Within DFT-r2SCAN, Cs5PtSeI (R3m, rhombohedral) (no spin) is found to have a V/N of 45.6 Å3/atom.
Within DFT-r2SCAN, Sr2AsF (R-3m, rhombohedral) is found to have an E_f of -2.22 eV per atom.
Within r2SCAN+rVV10, Ni2FeCl7 (P1, triclinic) is found to have a ρ of 3.36 g/cm³, an energy above the lowest-energy combination of other phases of 39 meV/atom and a cohesive energy Ec of 3.49 eV per atom.
Within DFT-r2SCAN, KCuPdSe5 (P21/m, monoclinic) is found to have a V/N of 24.9 Å3/atom.